| Crystal | Symmetry | Case | Theory | Remark | Result |
|---|---|---|---|---|---|
| trigonal LaPdHg | P31m | Zn(Pd) center (next to 6 Hg and 3 La), 1 in 9 | SCAN+rVV10 | - | density of states within about 0.4 eV of the Fermi level 0.640 states/eV per atom |
| L12 Pt3Pb | Pm-3m | - | LDA | - | density of states within about 0.4 eV of the Fermi level 0.353 states/eV per atom |
| modified-fluorite ruthenium dioxide | - | Ca(Ru) center, 1 in 8 | r2SCAN+D3(BJ)-ATM | - | density of states within about 0.4 eV of the Fermi level 0.585 states/eV per atom |
| orthorhombic LaTiO3 | Pnma | F substituting for O (5-fold site), 4.17% F | LDA | - | density of states within about 0.4 eV of the Fermi level 0.473 states/eV per atom |
| orthorhombic MnNiS4 | Imma | N(S) center (next to 2 Mn and 1 Ni), 6.25% N | LDA | not the ground state | density of states within about 0.4 eV of the Fermi level 0.497 states/eV per atom; spin polarisation near the Fermi level -12.74 %; net spin moment of the cell 9.255 μB; largest spin moment on one atom 2.532 μB |
| Ti7Al | Fm-3m | neutral Al-on-Ti antisite (next to 2 Al and 10 Ti), 32-atom cell | r²SCAN | - | density of states within about 0.4 eV of the Fermi level 1.333 states/eV per atom |
| hexagonal Sr2NiCuAs2 | P-6m2 | neutral C(i) center, 24-atom cell | PBEsol | doubtful | density of states within about 0.4 eV of the Fermi level 0.359 states/eV per atom |
| monoclinic TiRh2Co | C2/m | - | PBEsol | - | density of states within about 0.4 eV of the Fermi level 1.103 states/eV per atom; spin polarisation near the Fermi level -7.12 %; shear modulus (Hill average) 128.3 GPa; Young's modulus (Hill average) 328.3 GPa; largest spin moment on one atom 0.232 μB; Poisson's ratio (Hill average) 0.280 |
| monoclinic PdNiAu2Sn4 | P2/m | Ge(Sn) center (6-fold site), 1 in 16 | r2SCAN+SOC | - | density of states within about 0.4 eV of the Fermi level 0.389 states/eV per atom |
| rhombohedral BaPd2Bi3 | R-3m | neutral V(Pd) center (next to 6 Bi), 24-atom cell | r²SCAN | - | density of states within about 0.4 eV of the Fermi level 0.365 states/eV per atom |
| hexagonal TaNbMo4P6 | P-6m2 | neutral Mo(Nb) center, 48-atom cell | r²SCAN | - | density of states within about 0.4 eV of the Fermi level 0.416 states/eV per atom |
| triclinic Co5Ni7B4 | P1 | - | HISS | - | density of states within about 0.4 eV of the Fermi level 0.159 states/eV per atom; spin polarisation near the Fermi level 19.96 %; largest spin moment on one atom 2.278 μB |
| monoclinic Au6AgIn2Sb | Cm | - | r²SCAN | - | density of states within about 0.4 eV of the Fermi level 0.282 states/eV per atom |
| Sc2AsS | R-3m | Mo substituting for Sc, 1 in 14 | r2SCAN+SOC | - | density of states within about 0.4 eV of the Fermi level 0.359 states/eV per atom |
| monoclinic Y2Pt8P | Cm | - | vdW-DF-cx | - | density of states within about 0.4 eV of the Fermi level 0.450 states/eV per atom |
| trigonal HfZr3Se6Te2 | P3m1 | Sb(Se) center (site 2 of 6), 1 in 24 | optB88-vdW | - | density of states within about 0.4 eV of the Fermi level 0.221 states/eV per atom |
| hexagonal Hf2Ta2AlC3 | P63/mmc | Ga(Al) center, 25% Ga | MGGAC | - | density of states within about 0.4 eV of the Fermi level 0.250 states/eV per atom |
| TiMo2Si2C5 | R3m | Ta substituting for Ti, 1 in 4 | MS0 | - | density of states within about 0.4 eV of the Fermi level 0.351 states/eV per atom |
| tetragonal Hf5Te4 | I4/m | Mo(Hf) center (12-fold site), 10% Mo | PBEsol | - | density of states within about 0.4 eV of the Fermi level 0.478 states/eV per atom |
| Pt6AgIn | P4/mmm | Li substituting for Ag, 1 in 4 | r²SCAN | - | density of states within about 0.4 eV of the Fermi level 0.767 states/eV per atom |
| tetragonal Y2PtNi3Si4 | P-4m2 | Bi(Si) center (site 1 of 3), 1 in 16 | optB88-vdW | - | density of states within about 0.4 eV of the Fermi level 0.487 states/eV per atom |
| Y5Si3 | P63/mcm | Cr substituting for Y (15-fold site), 1 in 20 | HISS | - | density of states within about 0.4 eV of the Fermi level 0.383 states/eV per atom; spin polarisation near the Fermi level 1.52 %; net spin moment of the cell 2.784 μB; largest spin moment on one atom 4.119 μB |
| tetragonal ZnV2O4 | I41/amd | Au(V) center, 1 in 8 | TM | not the ground state | density of states within about 0.4 eV of the Fermi level 0.319 states/eV per atom; spin polarisation near the Fermi level 96.73 %; net spin moment of the cell 12 μB; largest spin moment on one atom 1.743 μB |
| hexagonal Ti17Sn | P6/mmm | close pair | LDA | - | density of states within about 0.4 eV of the Fermi level 1.161 states/eV per atom |
| C14 Laves phase TaCo2 | - | Mn(Co) center (site 1 of 2), 1 in 24 | r2SCAN+rVV10 | - | density of states within about 0.4 eV of the Fermi level 1.224 states/eV per atom; spin polarisation near the Fermi level -15.01 %; net spin moment of the cell 37.28 μB; largest spin moment on one atom 2.807 μB |
| MoRh2 | Cmcm | neutral Rh vacancy (next to 4 Mo and 8 Rh), 36-atom cell | HSE06 | - | density of states within about 0.4 eV of the Fermi level 0.592 states/eV per atom |
| Th3P4-type La3Se4 | - | - | r²SCAN | - | density of states within about 0.4 eV of the Fermi level 0.731 states/eV per atom |
| RbMnVBr6 | P312 | neutral V interstitial, 27-atom cell | HSE06 | doubtful: the run may have ended in a false, metastable or unconverged electronic or spin state | density of states within about 0.4 eV of the Fermi level 0.151 states/eV per atom |
| cubic Sc6Sn2O | Fm-3m | - | r2SCAN+SOC | - | density of states within about 0.4 eV of the Fermi level 1.127 states/eV per atom |
| vanadium aluminum carbide MAX phase | - | - | PBEsol | - | density of states within about 0.4 eV of the Fermi level 0.539 states/eV per atom |
| orthorhombic MgPtPdAg | Pmmm | neutral Mg(Pt) center, 32-atom cell | HSE06 | - | density of states within about 0.4 eV of the Fermi level 0.233 states/eV per atom |
| hexagonal Hf6CuGa2 | P-62m | Si(Ga) center, 1 in 6 | PBEsol | - | density of states within about 0.4 eV of the Fermi level 0.930 states/eV per atom |